{"compound": "alpha-Al2O3", "space_group": "#167", "system": "Ga substitutional on Al next to a La substitutional on Al, charge +2, spin 1, about C1 symmetry, nucleus: La with 10 O at 2.14 to 3.01 Å, part of the defect, 4.19 Å from the atom with the most spin", "method": "HSE06", "remark": "the isotropic part lacks core polarization", "principal ¹³⁹La hyperfine value (smallest in size) [MHz]": 27.5, "principal ¹³⁹La hyperfine value (middle in size) [MHz]": 51.1, "principal ¹³⁹La hyperfine value (largest in size) [MHz]": 102}
{"compound": "Si", "system": "In at a substitutional site next to an interstitial Cr atom, charge 0, spin 5/2, about C3v symmetry, nucleus: Si with 4 Si at 2.35 to 2.36 Å, 4.5 Å from the atom with the most spin, mean of 3 alike", "method": "r²SCAN on HSE06 geometries", "net spin on the atom (in its Voronoi cell) [electrons]": 0.008}
{"compound": "Si diffusion along the coincidence interface of Cu(111) with β-Si3N4(0001)", "system": "matched at 9:1 surface cells, rotated by 0°, Si3N4 strained by -0.3% and -0.3%", "method": "PBEsol", "remark": "the same calculation in r2SCAN missed its lab check; an idealized interface", "energy of the substitutional Si above the most stable state of Si there [eV]": 0.00, "energy of the pair of substitutional Si and a vacancy on Cu sites above the most stable state of Si there [eV]": 0.52, "energy of the Si interstitial or interstitialcy above the most stable state of Si there [eV]": 0.47}
{"compound": "heavily sulfur-doped AlN (P63mc, 6.25% of the nitrogen replaced, 3.0×10²¹ dopant atoms/cm³)", "system": "periodic array of neutral dopants, at the undoped r2SCAN lattice, no spin-orbit coupling", "method": "TASK on r²SCAN geometries", "remark": "not checked against measurements", "shift of the valence band edge on doping (aligned at the host's cores) [eV]": -0.060, "spectral weight kept by the valence band edge [%]": 96, "share of the valence band edge on S [%]": 6.4, "spin splitting of the valence band edge (minority minus majority) [eV]": 0.031}
{"compound": "Al3Nb", "space_group": "#139", "system": "vacancy-mediated Y diffusion, on Al's site, paired with a vacancy of Al, rich limits set by the pure elements or spontaneous vacancies, ignoring other compounds", "method": "RPBE on r²SCAN geometries", "remark": "the same calculation in r2SCAN missed its lab check; diffusion in real samples may be far faster", "activation energy of diffusion with equilibrium vacancies (Nb-rich) [eV]": 2.79, "activation energy of diffusion with equilibrium vacancies (Al-rich) [eV]": 3.35}
{"compound": "amorphous oxide with a metal composition of In:Ga:Zn = 1:3:6", "system": "O atom (bonded to 2 Ga and 1 Zn; 2.91 Å from the defect) at an O vacancy (charge +2; the missing O was bonded to 2 Ga and 1 Zn; nearest metals Ga at 2.0 Å, Zn at 2.5 Å, Zn at 3.1 Å, Ga at 3.2 Å and Zn at 3.4 Å)", "method": "HSE06 on r²SCAN geometries", "remark": "such values missed their lab check; a learned potential made the glass; includes a lasting rearrangement of the glass", "quadrupole coupling C_Q of ¹⁷O [MHz]": -3.93}
{"compound": "TaN", "space_group": "#187", "system": "bound S–vacancy pair, with the vacancy on the N site,, S next to 6 Ta and 8 N", "method": "RPBE on rescaled r²SCAN geometries", "remark": "not checked against measurements; the small cell strains the interstitial, raising its energy", "binding energy of interstitial S to the vacancy (positive if they attract, without zero-point energy) [eV]": 8.21, "binding energy of interstitial S to the vacancy (positive if they attract, with zero-point energy from r2SCAN) [eV]": 8.21}
{"compound": "the gas-phase ligand exchange Ti(CH3)Cl3 + BCl3 → TiCl4 + BCl2CH3", "method": "transition-state theory with Eckart tunneling on PBE0-D3(BJ)//ωB97X-D3(BJ)", "remark": "not checked against measurements", "log10 of the rate constant in cm³ molecule⁻¹ s⁻¹ (100 °C, high-pressure limit)": -25.7, "log10 of the rate constant in cm³ molecule⁻¹ s⁻¹ (200 °C, high-pressure limit)": -23.6, "log10 of the rate constant in cm³ molecule⁻¹ s⁻¹ (300 °C, high-pressure limit)": -22.1, "log10 of the rate constant in cm³ molecule⁻¹ s⁻¹ (400 °C, high-pressure limit)": -21.1}
{"compound": "vitreous GeSe2", "system": "reaction Ge-Se + HBr → Ge-Br + H-Se of one molecule with one Ge-Se bond, at one 2.36 Å bond picked as typical, with the attacked Ge bonded to 4 Se, and the leaving Se to 2 Ge at an angle of 102° to the bond", "method": "r²SCAN+rVV10", "remark": "not checked against measurements; a learned potential made the glass", "energy of the molecule beside the bond before it reacts (relative to the free gas and the empty glass) [eV]": 0.62}
{"compound": "hydrolysis of the Ge–Si bond in the SiGe cluster model Ge(SiH3)(OH)2-SiH3 by H2O in aqueous solution", "system": "2 further explicit waters, in pure water, direct path with no adduct", "method": "LC-ωPBE-D3(BJ)/SMD//B3LYP-D4", "remark": "this method missed its lab check; in ωB97M-V/SMD it lies below a neighboring minimum, so is no barrier from that side", "Gibbs energy of the second transition state relative to the separated reactants (2 H transfers, 25 °C) [kJ/mol]": 160.7}
{"compound": "Ge (Fd-3m) with Be on 1.56% of the Ge sites (6.8×10²⁰ cm⁻³)", "system": "periodic array of neutral dopants, at the undoped r2SCAN lattice, no spin-orbit coupling, conduction band edge taken at L", "method": "TASK on r²SCAN geometries", "remark": "not checked against measurements", "energy of the conduction valley at Γ relative to the band edge (undoped host) [eV]": -0.077, "change on doping in the energy of the conduction valley at Γ relative to the band edge [eV]": 0.065, "energy of the conduction valley at 0.81 of the way from Γ to X relative to the band edge (undoped host) [eV]": 0.439, "change on doping in the energy of the conduction valley at 0.81 of the way from Γ to X relative to the band edge [eV]": -0.025}
{"compound": "gaseous ZrCl4(NH3)", "system": "name: amminetetrachlorozirconium", "method": "G0W0@ωB97X-D3(BJ)//ωB97X-D3(BJ)", "remark": "not checked against measurements", "binding energy of occupied level 1 (counted from the highest, with levels of like energy grouped) [eV]": 11.3, "binding energy of occupied level 2 (counted from the highest, with levels of like energy grouped) [eV]": 11.6, "binding energy of occupied level 3 (counted from the highest, with levels of like energy grouped) [eV]": 11.7, "binding energy of occupied level 4 (counted from the highest, with levels of like energy grouped) [eV]": 12.2, "binding energy of occupied level 5 (counted from the highest, with levels of like energy grouped) [eV]": 12.5, "binding energy of occupied level 6 (counted from the highest, with levels of like energy grouped) [eV]": 12.6}
{"compound": "Sn substituting for Ga near the a-HfO2/a-InGa3Zn2O8 interface", "system": "1.2 Å into the amorphous InGa3Zn2O8 from interface 1", "method": "HISS", "remark": "one site in one model; one charge is only metastable; the glass itself may hold the carrier; includes a wider rearrangement of the stack; the same calculation in HSE06 missed its lab check", "transition level above valence band of amorphous InGa3Zn2O8 (+1/-1) [eV]": 4.41}
{"compound": "hydroxylated monoclinic HfO2(-111), with 2.3 terminal OH and 2.3 bridging OH per nm²", "system": "band of the skeletal bend at CH bonded to two C (the 2nd highest in wavenumber of 3 such; one mode per cell) at the reacting site after the step OH* + aniline → NHPh* + H2O, 1.3 nm² cell", "method": "PBEsol", "remark": "such values missed their lab check in r2SCAN+rVV10; the product may have lower forms", "harmonic wavenumber [cm-1]": 615}
{"compound": "4H-SiC", "space_group": "P63mc", "system": "Cl on C's site next to interstitial F, 4H polytype, charge +1, spin 1/2, on the hexagonal site of C, about C1 symmetry, nucleus: C with 4 Si at 1.84 to 1.91 Å, 1.84 Å from the atom with the most spin", "method": "PBEsol on HSE06 geometries", "isotropic ¹³C hyperfine coupling a [MHz]": 21.9, "axial ¹³C hyperfine coupling b (A∥ = a + 2b) [MHz]": 1.04, "net spin on the atom (in its Voronoi cell) [electrons]": 0.024}
{"compound": "β-Ga2O3", "system": "Be substitutional on Ga next to a Cl substitutional on O, charge +1, spin 1/2, on the Ga site with 4 O at a mean 1.84 Å and the O site with 3 Ga at a mean 1.91 Å, about C1 symmetry, nucleus: Ga with 4 O at 1.82 to 1.88 Å, 3.27 Å from the atom with the most spin", "method": "PBEsol on HSE06 geometries", "remark": "the isotropic part lacks core polarization", "isotropic ⁶⁹Ga hyperfine coupling a [MHz]": -33.1, "axial ⁶⁹Ga hyperfine coupling b (A∥ = a + 2b) [MHz]": 0.78}
{"compound": "Al(CH3)3 adsorbed on the Ru(10-15) surface precovered with 7.4 × 10^14 CH3/cm²", "system": "1.35 nm² cell", "method": "r²SCAN+rVV10//rev-vdW-DF2", "remark": "the same calculation in rev-vdW-DF2 missed its lab check on clean surfaces; a bond is so stretched that an adsorbate may be little more than its pieces; the layer rearranges into a higher form than its reference, and a lower one may exist; an adsorbed state may be short-lived; it may split as it lands", "change in adsorption energy from the clean surface (positive if weaker) [eV]": 1.43}
{"compound": "wurtzite BeO", "space_group": "P63mc", "system": "Ga on Be's site, charge -1, no free-carrier scattering, averaged over directions", "method": "PBEsol (partly with r²SCAN force constants) + T-matrix and Boltzmann transport", "remark": "the same calculation in r2SCAN missed its lab check on dopants that give free carriers; the defect's scattering is probably a little low", "lattice thermal conductivity at 300 K (1e17 defects/cm³) [W/(m K)]": 370, "lattice thermal conductivity at 300 K (1e18 defects/cm³) [W/(m K)]": 359, "lattice thermal conductivity at 300 K (1e19 defects/cm³) [W/(m K)]": 288, "lattice thermal conductivity at 300 K (1e20 defects/cm³) [W/(m K)]": 115, "lattice thermal conductivity at 300 K (1e21 defects/cm³) [W/(m K)]": 27.4}
{"compound": "β-Si3N4", "space_group": "P63/m", "system": "C on N's site next to interstitial H, on the N site with 3 Si neighbours at a mean 1.74 Å, net spin 1 μB at charge -1 and 0 μB at charge -2, in a metastable form at charge -2", "method": "HISS", "remark": "one charge is never the lowest (negative U); the pair isn't bound at some charges; such values missed their lab check", "emission width at 0 K (hole capture at charge -2) [eV]": 0.83}
{"compound": "SiO2 on the polar faces of GaN", "system": "O atom (bonded to 1 Si at 1.59 Å and 1 Ga at 1.79 Å with an angle of 121°; 3.0 Å from the defect's centre; 1.3 Å into the amorphous SiO2 from the interface at the N face (000-1) of GaN) at an N dangling bond (backed by three Ga) with O in place of the N (charge 0; 1.0 Å into the GaN from the interface at the N face (000-1) of GaN) in a stack", "method": "r²SCAN ΔSCF on HSE06 geometries", "remark": "atoms' shifts narrowly missed their lab check; one small model of the interface", "core-level O 1s binding-energy shift (relative to the same atom without the defect) [eV]": -0.11}
{"compound": "indium zinc oxide (amorphous, 2 In per 1 Zn)", "system": "O atom (bonded to 2 In and 2 Zn; 3.72 Å from the defect) at an O vacancy (charge +2; the missing O was bonded to 2 In and 1 Zn; nearest metals Zn at 1.5 Å, In at 2.1 Å, Zn at 2.7 Å, In at 2.9 Å and Zn at 3.1 Å)", "method": "r2SCAN", "remark": "not checked against measurements; a learned potential made the glass; without the cell's charged background, about 0.2 eV higher per unit of positive charge; with the core hole its sign may differ", "initial-state O 1s binding-energy shift (relative to its element's mean in the defect-free film) [eV]": -0.34, "initial-state O 1s binding-energy shift (relative to the same atom without the defect) [eV]": -0.15}
{"compound": "MoSi2", "space_group": "#139", "system": "vacancy-mediated Pd diffusion, on Mo's site, paired with a vacancy of Mo", "method": "r2SCAN", "remark": "not checked against measurements; an upper bound; activation energies built on it missed their lab check", "migration barrier (within the (001) plane) [eV]": 6.23, "upper bound on the migration barrier (in all three dimensions) [eV]": 7.15, "top of the highest hop in which the guest moves (above the lowest guest-vacancy pair) [eV]": 4.65}
{"compound": "GaN", "system": "Mn substitutional on Ga next to an interstitial Li atom, charge +1, spin 2, about C1 symmetry, nucleus: Ga with 4 N at 1.93 to 1.99 Å, 3.06 Å from the atom with the most spin", "method": "HSE06", "remark": "the isotropic part lacks core polarization", "isotropic ⁶⁹Ga hyperfine coupling a [MHz]": 15.2, "axial ⁶⁹Ga hyperfine coupling b (A∥ = a + 2b) [MHz]": 1.06}
{"compound": "hexagonal La2O3", "space_group": "#164", "system": "Cr substitutional on La, charge -1, spin 2, about C1 symmetry, nucleus: O with 1 Cr at 2.00 Å and 3 La at 2.34 to 2.49 Å, 2.0 Å from the atom with the most spin, mean of 2 alike", "method": "HSE06", "isotropic ¹⁷O hyperfine coupling a [MHz]": 1.29, "axial ¹⁷O hyperfine coupling b (A∥ = a + 2b) [MHz]": 1.17, "quadrupole coupling eQVzz/h of ¹⁷O [MHz]": -1.43, "field-gradient asymmetry η": 0.74, "net spin on the atom (in its Voronoi cell) [electrons]": 0.046, "net s spin on the atom (in its PAW sphere) [electrons]": -0.001}
{"compound": "gas-phase dissociative electron attachment e⁻ + MnCp(CO)2(NCMe) → MnCp(CO)(NCMe)⁻ (rearranged) + CO", "system": "NCMe: acetonitrile", "method": "PBE0-D3(BJ)//ωB97X-D3(BJ)", "remark": "not checked against measurements; the double hybrid and the other functionals disagree; a ground state's spin is unsure", "thermochemical threshold energy at 0 K [eV]": 0.47}
{"compound": "CF2 on fluorinated cubic bixbyite Y2O3(111) at 9.3 F nm⁻²", "system": "coverage 0.52 per nm², intact", "method": "r²SCAN+rVV10", "remark": "one of several forms of this termination; at best metastable, as a reacted form is lower in r2SCAN+rVV10", "deformation energy of the surface [eV]": 0.81, "deformation energy of the adsorbate [eV]": 0.62, "interaction energy of the deformed adsorbate and surface [eV]": -3.30, "nonlocal dispersion term of the adsorption energy [eV]": -0.19, "zero-point energy change on adsorption [eV]": 0.08, "highest harmonic wavenumber of the adsorbate [cm-1]": 1095}
{"compound": "Ta2N", "space_group": "P-31m", "system": "S migration by the interstitial mechanism, at rest S takes a site of N and pushes that atom out", "method": "RPBE on rescaled r²SCAN geometries", "remark": "not checked against measurements; the lowest interstitial has a host atom off its site, which may take a high barrier to reach; in the undisturbed crystal it would dissolve less, bind to vacancies more strongly and perhaps move faster; reaching this path from the most stable site may cost more", "migration barrier for diffusion in three dimensions (without zero-point energy) [eV]": 2.85, "migration barrier for diffusion in three dimensions (with zero-point energy from r2SCAN) [eV]": 2.84}
{"compound": "reaction SiCH3* → CH3* + Si* on Si-terminated NiSi2(111) precovered with 5.2 CH3 per nm²", "system": "1.15 nm² cell", "method": "RPBE//rev-vdW-DF2", "remark": "not checked against measurements", "reaction energy (each species adsorbed separately) [eV]": 0.01}
{"compound": "perovskite-phase BaTiO3 with Zn occupying 1 of the Ti sites and La occupying 2 of the Ba sites in 8 formula units", "system": "lowest arrangement found, stress-free, space group Cm, pseudocubic axes a ≤ b ≤ c", "method": "PBEsol on r²SCAN+rVV10 geometries", "remark": "not checked against measurements", "mean Born effective charge of O along a [e]": -3.08, "mean Born effective charge of O along b [e]": -2.95, "mean Born effective charge of O along c [e]": -2.95}
{"compound": "reaction Cu(hfac)2(g) + Si2H6(g) → Cu(s) + 2 SiH3OC(CF3)(CHC(CF3)(O))(g)", "system": "hfac: hexafluoroacetylacetonate", "method": "r²SCAN+rVV10//rev-vdW-DF2", "remark": "this method missed its lab check, putting depositions too far uphill", "electronic reaction energy [eV]": -1.43, "reaction free energy with each gas at 1 bar (200 °C) [eV]": -1.55, "reaction free energy with each gas at 1 bar (300 °C) [eV]": -1.58, "reaction free energy with each gas at 1 bar (400 °C) [eV]": -1.62}
{"compound": "gaseous FeCpEt(CO)", "system": "name: carbonyl(cyclopentadienyl)(ethyl)iron", "method": "binary-encounter-Bethe (BEB) theory on G0W0 levels//ωB97X-D3(BJ)", "remark": "not checked against measurements; a ground state's spin is unsure", "peak total electron-impact ionization cross section [Å²]": 25.5, "electron energy at the peak of the ionization cross section [eV]": 82}
{"compound": "the reaction SiHCl3* → SiHCl2* + Cl* on Si-terminated CoSi2(111) precovered with 6.3 CH2CHCH2 per nm²", "system": "1.12 nm² cell", "method": "rev-vdW-DF2", "remark": "the surface itself rearranges; the search may have missed a lower arrangement of the layer; the barrier may be too low, as DFT didn't follow the whole path", "Cl-Si distance in the transition state (breaking bond) [Å]": 2.83, "magnitude of the transition state's imaginary frequency (rigid slab) [cm-1]": 119, "net Bader charge on the adsorbate in the transition state [e]": -0.52, "zero-point correction to the forward barrier [eV]": -0.05}